strontium gallium antimonide (Sr3GaSb) (space group No. 12)
functional: r2SCAN+rVV10
net magnetization: 0.00 μB/atom

Hf-Ga compound HfGa2 (space group No. 141)
functional: HSE06 with spin–orbit coupling
intrinsic Seebeck coefficient at room temperature with DOS scattering: 1 uV/K